With DFT (PBEsol), we obtain for HgCdMg3SeTe4 (Cm) a m_e* of 0.12 m_0.